With HISS, we obtain for one added water molecule (whole or as two hydroxyls) in amorphous In-Ga-Zn oxide (In:Ga:Zn = 1:1:2) (mean over sites beside voids, Fermi level at the conduction band minimum, against water vapour) (remark: a learned potential made the glass; not checked against measurements, and a related check on crystals missed; without dispersion) a formation energy (charge 0, as two hydroxyls) of -1.20 eV and a formation energy (charge 0, as a whole molecule) of -0.57 eV. With optB88-vdW//rev-vdW-DF2, we obtain for PH2 on Al-terminated RuAl(100) (remark: the same calculation in rev-vdW-DF2 missed its lab check) a formation energy (reference species: PH3(g), H2(g)) of -1.05 eV. With rev-vdW-DF2, we obtain for SiOC(CH3)(CHC(CH3)(O)) on Mo(111) (remark: this method missed its lab check) a formation energy w.r.t. CH4(g) + H2O(g) + SiH4(g) + H2(g) of 1.11 eV. With optB88-vdW//rev-vdW-DF2, we obtain for CH2CCH/Rh(211) (remark: the same calculation in rev-vdW-DF2 missed its lab check) a formation energy (reference species: CH4(g), H2(g)) of 2.39 eV. With rev-vdW-DF2, we obtain for CH3CH2CH2CH adsorbed on Ir(111) (remark: this method missed its lab check) a formation energy (reference species: CH4(g), H2(g)) of 2.13 eV. Calculations on N on O's site in amorphous In-Ga-Zn oxide (In:Ga:Zn = 2:1:1) (at an O site originally bonded to Ga at 1.87 Å, In at 2.05 Å, In at 2.14 Å, Fermi level at the conduction band minimum, against ½N2 and ½O2) with r2SCAN (remark: a learned potential made the glass; not checked against measurements, and a related check on crystals missed; a single hole may be bound too weakly; one site in one model) yield a formation energy at charge 0 of 4.51 eV. Calculations on SiHI2 on Si-terminated NbSi2(10-12) with rev-vdW-DF2 (remark: this method missed its lab check; some starts fell apart, so it may be short-lived) yield an E_form (ref. HI(g), SiH4(g), H2(g)) of -2.64 eV. With RPBE//rev-vdW-DF2, we obtain for CHOH adsorbed on Ni/Si-terminated NiSi(010) (axes b < a < c) (remark: the same calculation in rev-vdW-DF2 missed its lab check) an E_form (ref. CH4(g), H2O(g), H2(g)) of 1.76 eV. With RPBE//rev-vdW-DF2, we obtain for CNH2 adsorbed on Ru(10-15) (remark: the same calculation in rev-vdW-DF2 missed its lab check) an E_form (ref. CH4(g), NH3(g), H2(g)) of 1.29 eV. Calculations on fluorine interstitial (F_i) in a-In-Ga-Zn-O with In:Ga:Zn = 4:1:1 (site occupied as fluoride at defect charge -1, F bound 2.05 Å from Zn and 2.19 Å from In, electron chemical potential at the CBM, ½F2 reference state) with DD-PBE0 (remark: a learned potential made the glass; not checked against measurements; one site in one model) yield a formation energy at charge -1 of -3.10 eV. With optB88-vdW//rev-vdW-DF2, we obtain for SiC adsorbed on Si-terminated CoSi2(111) (remark: the same calculation in rev-vdW-DF2 missed its lab check) an E_form (ref. CH4(g), SiH4(g), H2(g)) of 2.26 eV. Calculations on Al3Sc(111) slab, Al/Sc-terminated, with adsorbed atomic C with r2SCAN+rVV10//rev-vdW-DF2 (remark: the same calculation in rev-vdW-DF2 missed its lab check; an adsorbed atom has sunk below the surface) yield a formation energy (reference species: CH4(g), H2(g)) of 1.51 eV.